Computed values

formula  symmetry  case  method  remark  result
weberite-type La3TaO7  -  (011) surface, outermost layer O, subsurface 2 O, from the bulk band edges  HSE06 hybrid DFT  -  CBM depth below vacuum 1.39 eV
alpha-magnesium pyrovanadate  -  vanadium vacancy defect (Va_V), reduced coordinates (0.36, 0.74, 0.03), position 4e  r2SCAN with HSE06 band edges  further charges may be stable  E(−/3−) - E_VBM 3.93 eV; E_CBM - E(−/3−) 0.85 eV; E(3−/5−) - E_VBM 4.60 eV; E_CBM - E(3−/5−) 0.18 eV
trigonal magnesium antimonide  -  Sb vacancy defect (VSb), in the growth limit that most favours this defect  r2SCAN+rVV10 with HSE06 band edges  further charges may be stable  defect formation energy at mid-gap 1.30 eV
Ca3Al2P4  C2/c  Li on Ca's site, site 8f at 0.12 0.37 0.97  HSE06 hybrid DFT  -  acceptor ionization energy (0/−) 0.02 eV; E_CBM - E(0/−) 1.91 eV
monoclinic ZrO2  P21/c  Ca on Zr's site next to Sc on Zr's site  r2SCAN meta-GGA  the host may rearrange around Ca_Zr–Sc_Zr(-1)  E(−/3−) - E_VBM 0.86 eV
WCo3  P-6m2, #187  single aluminum impurity atom  r2SCAN meta-GGA  it replaces W; Another defect let the crystal relax to a form that is 4 meV per atom lower, so the crystal may be unstable, though in a metal so small a gain may come from the sampling of k-points; with a chemical potential of 0.0 eV for the replaced atom  E_sol relative to the pure solute element -1.80 eV
ordered Ta0.2Nb0.8Mo  P4/mmm, #123  (100) surface, outermost layer TaNb4, subsurface 5 Mo  r2SCAN meta-GGA  -  vacuum work function 3.81 eV
Ni3GeS4  C2  (100) surface, ending in S over S and 2 Ni  r2SCAN meta-GGA  -  vacuum work function 5.47 eV
Sc5RuAl4  P4/mmm, #123  (001) surface, outermost layer Sc, subsurface Ru and, on the other side, outermost layer Al, subsurface Sc, Al, Sc, Al, Sc and Al  r2SCAN meta-GGA  -  average surface energy 1.41 J m-2; tensile surface stress averaged over both faces and all in-plane directions 1.7 N/m
xenotime terbium orthophosphate  -  Zr at the Tb position (ZrTb), in the growth limit that most favours this defect  r2SCAN with HSE06 band edges  -  formation energy (charge +1, Fermi level at VBM) -3.57 eV; formation energy (charge 0, Fermi level at VBM) 1.56 eV; formation energy (charge -1, Fermi level at VBM) 8.67 eV
SrMn(SeO3)2  P21/c, #14  (011) surface, outermost layer O, subsurface Mn  r2SCAN+U  -  outward displacement of the outermost O atoms relative to the slab centre -0.05 Å
Zr6AuBi  Pm-3, #200  (110) surface, outermost layer AuBi, subsurface 2 Zr  r2SCAN meta-GGA  -  vacuum work function 4.18 eV
Ba2BN2F  Pnma, #62  C at the N position (CN), Wyckoff position 4c at (0.31, 0.25, 0.74)  HSE06 hybrid DFT  -  E(+/0) - E_VBM 0.74 eV; donor ionization energy (+/0) 2.95 eV; acceptor ionization energy (0/−) 1.53 eV; E_CBM - E(0/−) 2.16 eV
Ge2AsTe4  C2/m  (001) surface, ending in Ge over Te and, on the other side, ending in Te over As  r2SCAN+rVV10  -  average surface energy 0.33 J m-2; tensile surface stress averaged over both faces and all in-plane directions 0.5 N/m
SrZnPF  P4/nmm, #129  Fe at the Zn position (FeZn)  r2SCAN with HSE06 band edges  -  ZPL energy for electron capture by the +1 charge state 0.95 eV; relaxation energy E_rel (electron capture, initial charge +1) 0.28 eV; average phonon energy ⟨ħω⟩ for electron trapping at a defect of charge +1 29 meV; Huang–Rhys factor (lower bound) for electron capture in the +1 charge state 9.7; classical barrier height Eb for radiationless electron capture at defect charge +1 0.40 eV; free-to-bound emission peak (radiative electron capture, initial q = +1) 0.67 eV
BiScSe3  P21/m  (10-1) surface, ending in Se over Se and Sc  r2SCAN+rVV10  -  mean of the two principal surface stresses (tension positive) 0.5 N/m